{"compound": "a single Ag adatom at a B step (with a triangular microfacet) of Pd(111)", "method": "r2SCAN+rVV10", "remark": "this method missed its lab check on barriers; the slab's magnetism may be an artefact", "hopping activation energy on the upper side of the step, on the terrace [eV]": 0.078, "edge-diffusion activation barrier at the lower step edge (hop mechanism) [eV]": 0.374, "barrier for adatom descent by rolling over the step edge, from the upper-edge site [eV]": 0.543, "excess energy of the hop-down transition state over the terrace-hop transition state [eV]": 0.515, "push-out barrier for step descent, from the upper edge [eV]": 0.408, "step-edge (Ehrlich–Schwoebel) barrier for interlayer exchange, descent saddle minus terrace saddle [eV]": 0.380}
{"compound": "Sc₂O₃ glass", "system": "one He atom, at one cell's bottleneck, in a ring of 3 Sc and 3 O atoms, centred 1.82 Å from the nearest atom of the undisturbed glass, closest contact He to Sc 1.92 Å", "method": "r2SCAN+rVV10", "remark": "not checked against measurements; a learned potential made the glass", "overall permeation barrier along the optimal minimum-energy path (MEP) through the glass, referenced to the isolated gas species [eV]": 1.68, "activation energy for diffusion, from the most stable site to the top of the easiest path through the glass [eV]": 1.44, "permeation-barrier zero-point correction ΔE_ZPE [eV]": 0.10}
{"compound": "Al₂SiO₅-on-GaN heterostructure with (0001) substrate orientation", "system": "N atom (bonded to 1 Si at 1.70 Å and 3 Ga at 2.02 to 2.08 Å; bonded to the added Si; 1.5 Å into the GaN from the interface at the Ga face (0001) of GaN) at a Ga dangling bond (backed by three N) with Si in place of the Ga (charge +2; 1.4 Å into the GaN from the interface at the Ga face (0001) of GaN) in a stack", "method": "PBEsol ΔSCF on HSE06 geometries", "remark": "atoms' shifts narrowly missed their lab check; one small model of the interface", "defect-induced shift in the N 1s binding energy of the same atom [eV]": 1.63, "N 1s chemical shift due to initial-state effects, relative to the same atom in the defect-free system [eV]": 1.59, "final-state (screening) contribution to the N 1s binding energy shift relative to the same atom in the defect-free structure [eV]": 0.04}
{"compound": "zincblende boron arsenide", "system": "complex of the B vacancy and an As-on-B antisite defect, ground-state structure at each charge state q", "method": "DD-r2SCAN", "remark": "not checked against measurements", "defect relaxation volume in charge state -1 at E_F = E_VBM [Å3]": 12.7, "relaxation volume at charge -1, Fermi level at the bottom of the conduction band [Å3]": 13.7, "(dE_f/dε_∥)_min over orientations, (001) biaxial strain, tension positive, q = -1, E_F = E_VBM [meV/%]": -184, "largest (most positive) strain derivative of the formation energy among defect orientations, (001) biaxial tension, charge state -1, Fermi level at the valence band maximum [meV/%]": -162, "strain derivative of the defect formation energy for uniaxial stress along [110] (tensile strain positive), charge state -1, E_F at the VBM, minimum over defect orientations [meV/%]": -118, "upper limit over orientations of the formation energy vs. tensile strain slope, uniaxial stress along [110], charge -1, Fermi energy at the valence band edge [meV/%]": -63}
{"compound": "amorphous Ga-Zn oxide (Ga:Zn = 2:1)", "system": "O atom (bonded to 3 Ga; 3.08 Å from the defect) at an O vacancy (charge +2; the missing O was bonded to 3 Ga; nearest metals Ga at 2.0 Å, Ga at 2.5 Å, Ga at 3.1 Å, Ga at 3.5 Å and Ga at 3.5 Å)", "method": "HSE06 on r2SCAN geometries", "remark": "such values missed their lab check; a learned potential made the glass", "¹⁷O quadrupole coupling constant (C_Q) [MHz]": 5.91}
{"compound": "beta-Si3N4", "space_group": "P63/m", "system": "Hf on Si's site next to Si on N's site, charge +3, on the N site with 3 Si at 1.73 to 1.74 Å, atom: Si with 3 N at 1.72 to 1.81 Å, 1.7 Å from the defect", "method": "PBEsol ΔSCF on r2SCAN geometries", "remark": "such values missed their lab check; the frozen core may make Si's shifts 10 to 20% too large", "change in silicon 2p binding energy from its perfect-crystal value [eV]": 0.23}
{"compound": "cadmium telluride", "space_group": "F4̄3m, cubic", "system": "under equibiaxial tensile strain in the (110) plane, relaxed along the normal", "method": "r²SCAN", "remark": "past the first instability in r2SCAN", "elastic strain energy per atom under a biaxial strain of 12% [meV atom⁻¹]": 187.4, "elastic strain energy per atom under a biaxial strain of 14% [meV atom⁻¹]": 245.2, "elastic strain energy per atom under a biaxial strain of 16% [meV atom⁻¹]": 305.7, "elastic strain energy per atom under a biaxial strain of 18% [meV atom⁻¹]": 366.6}
{"compound": "ethylcyclopentadienyl-splitting step Al(CH₃CH(CH₂)CH₃)2(EtCp)* → Al(CH₃CH(CH₂)CH₃)2* + (EtCp)* on the Al-terminated NiAl(100) surface", "method": "r2SCAN+rVV10//rev-vdW-DF2", "remark": "this method puts whole depositions too far uphill; a bond is so stretched that an adsorbate may be little more than its pieces; an adsorbate's ring lies on the surface, and has nearly left its metal", "energy change of the surface reaction, each species adsorbed on its own [eV]": -1.01}
{"compound": "freestanding Hf₀.₅Zr₀.₅O₂ membrane with (111) faces and 5 cation layers, derived from the polar oIII polymorph (Pca2_1)", "system": "c is the polar axis, cation planes alternate between Hf and Zr, in-plane strain -1.5% (biaxial), nothing adsorbed", "method": "r2SCAN+rVV10", "remark": "not checked against measurements; it may have no barrier to the lower form; only metastable", "vacuum level step across the film (positive-polarization side minus negative-polarization side) [eV]": -2.16}
{"compound": "In at the Σ7 (321)[-111] symmetric tilt grain boundary in fcc Cu", "system": "substituting for Cu 0.7 Å from the boundary plane, one solute atom per 0.96 nm²", "method": "r²SCAN", "remark": "this method missed its lab check", "E_seg vs. substitutional solute in bulk Cu (E_seg < 0: segregation favored) [eV]": -0.23}
{"compound": "gas-phase reaction CH3C(CH3)NCHCH2 → CH3C(CH3)N + CH2CH", "method": "ωB97M-V//PBE0-D3(BJ)", "remark": "not checked against measurements", "molar reaction enthalpy at 298 K [kJ/mol]": 365.4}
{"compound": "amorphous In-Ga-Zn oxide (In:Ga:Zn = 3:2:1)", "system": "mean spectrum of 8 random O atoms, defect-free, quenched sample 5, 1 eV broadening, energy scale calibrated to ZnO's measured peak", "method": "r2SCAN with half a core hole", "remark": "not checked against measurements; a learned potential made the glass", "O K-edge XANES peak height (absolute cross section, peak 1 of 3) [Mb]": 0.91, "O K-edge absorption cross section at the 2nd of 3 peaks [Mb]": 0.97, "peak absorption cross section σ_peak at the oxygen K edge (3rd peak out of 3) [Mb]": 0.92}
{"compound": "short-circuited RuO₂(100)/Hf₀.₅Zr₀.₅O₂(001)/RuO₂(100) capacitor with a polar Pca2_1 film and O-terminated electrodes", "system": "8 cation planes thick, ordered alloy, rutile RuO2 strained to fit the film, abrupt single-domain model, polarization counted from cubic fluorite, with 1 O added for each outermost cation at its top interface, polarized toward the top interface", "method": "r2SCAN+rVV10", "remark": "not checked against measurements; carriers spilled into the film in r2SCAN+rVV10, so barriers and fields reflect a pinned band edge, not the interface", "fraction of the bulk out-of-plane polarization retained at the center of the film [%]": 124}
{"compound": "SrTiO₃ glass", "system": "reaction Ti-O + NH3 → Ti-NH2 + H-O of one molecule with one Ti-O bond, at one 1.92 Å bond picked as typical, with the attacked Ti bonded to 5 O, and the leaving O to 3 Ti and 2 Sr at angles of 84°, 92°, 102° and 114° to the bond", "method": "r2SCAN+rVV10", "remark": "a learned potential made the glass; the attacked bond doesn't fully break", "calculated E_g (Γ point, TS) [eV]": 3.45, "calculated supercell band gap at Γ in the product state [eV]": 3.46}
{"compound": "SiH₃Cl* → SiH₂Cl* + H* on Si-terminated C54-TiSi₂(111) with preadsorbed C₆H₆ at 1.7 nm⁻²", "system": "slab area 1.82 × 10⁻¹⁴ cm² per cell", "method": "r2SCAN+rVV10//rev-vdW-DF2", "remark": "not checked against measurements; a pose with a barely broken bond is lower; an adsorbed state may be short-lived", "energy change of the surface reaction, each species adsorbed on its own [eV]": -0.46}
{"compound": "Ga-site vacancy with H added, near the interface of SiO₂ on the polar faces of GaN", "system": "in the GaN, 3.3 Å away from interface 1 with SiO₂, gallium face (0001)", "method": "r²SCAN", "remark": "one site in one model; this method missed its lab check", "r(N-H) at charge -2 [Å]": 1.031, "ω_e of the N-H stretch, charge state -2 [cm-1]": 3280, "anharmonic N–H stretching frequency, charge state -2 [cm-1]": 3104, "harmonic ν(N-D) at q = -2 [cm-1]": 2397, "N-D stretch frequency including anharmonicity, defect charge -2 [cm-1]": 2303}
{"compound": "YAl3N4", "space_group": "Cm", "system": "K on Al's site, an ordered alloy, on the 2a site with 4 N neighbours at a mean 1.95 Å", "method": "r²SCAN", "no. of unpaired e⁻ (charge +4)": 0.0, "no. of unpaired e⁻ (charge +3)": 1, "no. of unpaired e⁻ (charge +2)": 0.0, "no. of unpaired e⁻ (charge -1)": 1, "no. of unpaired e⁻ (charge -2)": 0.0}
{"compound": "initially bare Ge(100), with buckled dimers (p(2×2)), then modified (added HF: 4.7 per nm²)", "system": "recoil ejection of H from the surface, kick along the outward normal to the H atom, which has 1 H-Ge bond to the surface and lies 0.16 Å below the highest atom, 1.28 nm² cell at 0 K", "method": "RPBE on r2SCAN geometries", "remark": "the same calculation in r2SCAN missed its lab check on differences between elements' cohesive energies", "unrelaxed removal energy of neutral H (all atoms fixed) [eV]": 3.02}
{"compound": "tantalum disilicide", "space_group": "P6₂22, hexagonal", "system": "freestanding 1.61 nm (101̄0) film, 23 atomic planes thick, silicon outermost on each side, initially 0.66 Å from the silicon plane beneath", "method": "RPBE on rescaled r2SCAN geometries", "remark": "this method missed its lab check on elements' work functions", "work function Φ [eV]": 4.33}
{"compound": "onefold-coordinated O atom bonded to a single Si near the interface of amorphous SiO₂ on monolayer MoS₂", "system": "1.6 Å into the amorphous SiO2 from interface 1, total charge 0, reaction: O-H + H′2 → O-H′ + HH′", "method": "HSE06+D3(BJ)", "remark": "one path at one site in one model; this method missed its lab check", "ΔE‡ (forward) [eV]": 2.10, "back-reaction barrier, E_b,rev [eV]": 2.10, "reaction energy [eV]": 0.00}
{"compound": "glassy GaF₃", "system": "reaction Ga* + F* + Zn(C2H5)2(g) → Ga(C2H5)* + ZnF(C2H5)(g) at a top Ga atom (originally bonded to 5 F), periodic surface cell, 1.39 nm² in area", "method": "HSE06-D3(BJ)//r2SCAN+rVV10", "remark": "not checked against measurements; one site of one small amorphous model", "ΔE_rxn for the ligand-uptake step [eV]": -0.99}
{"compound": "α-Ga2O3 (R-3c) with Nb on 1.56% of the Ga sites (6.5×10²⁰ cm⁻³)", "system": "periodic array of neutral dopants, at the undoped r2SCAN lattice, no spin-orbit coupling", "method": "LAK on r2SCAN geometries", "remark": "the same calculation in HSE06 missed its lab check; dopant states pin the Fermi level, so the carrier count is an estimate", "electron optical mass (pristine host, rigid-band model, same carrier concentration) [m0]": 0.270, "unscreened plasmon energy of the undoped host at matched electron density in the rigid-band approximation (RBA) [eV]": 0.315}
{"compound": "hydroxylated alpha-Al₂O₃ (0001) carrying 15.3 × 10¹⁴ bridging OH/cm²", "system": "band of the Ru-C stretch of CH bonded to two C and Ru (mixed with the skeletal bend at CH bonded to two C and Ru; the lower in wavenumber of 2 such; one mode per cell) at the reacting site after the step Ru(chd)(CO)3 → Ru(chd)(CO)2* + CO (chd = 1,3-cyclohexadiene), computational cell 1.4 nm² in area", "method": "GGA-PBEsol", "remark": "not checked against measurements; the product may have lower forms", "I_IR per cell (E ⊥ surface) [km/mol]": 0.0}
{"compound": "zinc blende Zn₀.₆₇Mg₀.₃₃O doped with 16.7% Sr on the cation sites", "system": "fully relaxed Zn₂₄Mg₁₆Sr₈O₄₈ supercell, one special quasi-random structure", "method": "r2SCAN+rVV10", "crystal volume per cation-sublattice site [Å3]": 25.62}
{"compound": "OH-terminated SiO₂(101) (α-cristobalite, single silanols, 4.9 OH nm⁻²)", "system": "etch step (*O)SiF(CH3)2 + HF(g) → *OH + SiF2(CH3)2(g) (HF breaking the last Si-O back bond), simulation box with 1.63 nm² in-plane area", "method": "r2SCAN+rVV10", "remark": "this method missed its lab check on barriers", "reaction barrier measured from the adsorbed initial state [eV]": 1.24, "ΔE‡ measured from the separated reactants [eV]": 0.52, "reverse barrier from the adsorbed products [eV]": 1.08}
{"compound": "reaction H2* → 2 H* on Al-terminated RuAl(100) precovered with 3.7 N(CH3)2 per nm²", "system": "slab area 1.07 × 10⁻¹⁴ cm² per cell", "method": "harmonic transition-state theory on RPBE//rev-vdW-DF2", "remark": "the layer has a lower arrangement that the search missed; counts from the reactant's rearranged layer", "lg(k_rev/s⁻¹) at 300 °C, site-normalised, unit coverages": 1.8, "common logarithm of the reaction probability per surface collision from the gas phase at 300 °C, layer blocking not included": -11.8}
{"compound": "aluminum", "space_group": "Fm3̄m, cubic", "system": "one bromine atom captured by a single vacancy, Br neighboring 12 Al, incl. vacancy formation, μ_Br from Br₂(g)", "method": "PBEsol on rescaled r2SCAN geometries", "remark": "not checked against measurements", "solution energy without ZPE correction [eV]": 1.46, "dissolution energy with r2SCAN zero-point correction [eV]": 1.47}
{"compound": "bixbyite yttrium(III) oxide", "system": "complex of a H interstitial and Si on the Y site, charge state +1, total spin 1/2, Y site with CN = 6 (avg. Y–O 2.28 Å), point group ≈ C1", "method": "HSE", "remark": "this charge is never the stable one", "integrated spin density summed over all H sites [electrons]": 0.25, "integrated spin density summed over all O sites [electrons]": 0.36, "integrated spin density summed over all Si sites [electrons]": 0.37, "integrated spin density summed over all Y sites [electrons]": 0.02}
{"compound": "antipolar o-Hf₀.₅Zr₀.₅O₂ (Pbca) with 6.25% Sr cation substitution compensated by 3.12% vacancies on the O sublattice", "system": "lattice-matched to the polar phase's (111) plane under +2% biaxial strain, own minimum-energy orientation, cation disorder from a single Hf₁₅Zr₁₅Sr₂O₆₂ SQS", "method": "GGA-PBEsol", "remark": "not checked against measurements", "energy referenced to the polar Pca21 film [meV per formula unit]": -7.1}
{"compound": "silicon carbide", "space_group": "F4̄3m, cubic", "system": "shear plane (001), shear direction [100], remaining stresses zero", "method": "r²SCAN", "min. Si-C distance at max. stress (neighbors defined at zero strain) [Å]": 1.82, "maximum Si–C bond length at peak stress (bonds as defined in the unstrained crystal) [Å]": 2.09}
{"compound": "reaction Cu(Me-amd)* + H* → Cu* + HMe-amd* on Al/Cu-terminated η2-CuAl(001) (axes b < c < a)", "system": "HMe-amd: N,N'-dimethylacetamidine, Me-amd: N,N'-dimethylacetamidinate", "method": "optB88-vdW//rev-vdW-DF2", "remark": "this method puts whole depositions too far uphill", "energy change of the surface reaction, each species adsorbed on its own [eV]": 0.08}
{"compound": "the reaction Ta(CH3)3Cl* → Ta(CH3)2Cl* + CH3* on Al-terminated Al3Ta(110) precovered with 2.9 C2H5 per nm²", "system": "1.4 nm² cell", "method": "r2SCAN+rVV10//rev-vdW-DF2", "remark": "this method puts whole depositions too far uphill", "energy change of the surface reaction, each species adsorbed on its own [eV]": 0.05}